hexagonal RuWB4 (No. 187), (11-20) surface plane, film 4.4 angstroms in thickness
functional: PBEsol
DOS near EF (about ±0.2 eV): 0.467 states/eV per atom

monoclinic VNb2Ta3N3 (No. 8)
functional: rev-vdW-DF2
DOS near EF (about ±0.4 eV): 0.465 states/eV per atom
ΔE_mix vs. Cm TaNbN and Cm TaVN: 8.054 meV per atom

NaCdAs (Pnma), (001) surface, 16.0 Å film
functional: SG4
vacuum work function: 3.12 eV

orthorhombic Ir2Ru3Sc6 (No. 71)
functional: AM05
remark: doubtful: it includes the strain energy of another functional's geometry
ΔE_mix vs. Immm Sc6Ir5 and Immm Sc6Ru5: 2.226 meV per atom

Ga2Ir2ScMg, slab model of the (11-20) surface, ≈9-Å-thick layer
functional: HSE06
calculated VBM–CBM gap: 0.00 eV

ScCr6Ge6 (P6/mmm), (10-11) surface, 7.6 Å film
functional: LDA
remark: doubtful: the cells may be in different spin or electronic states, so their differences needn't come from the stated change
vacuum work function: 4.79 eV

RhPtGa4 (P4/mmm), Pb substituting for Ga, 1 in 16
functional: r2SCAN
ΔE_sub: 1.23 eV

Sc2ZrS3 (P63/mmc), neutral S vacancy (next to 6 Sc), 36-atom cell
functional: optPBE-vdW
DOS near EF (about ±0.4 eV): 0.502 states/eV per atom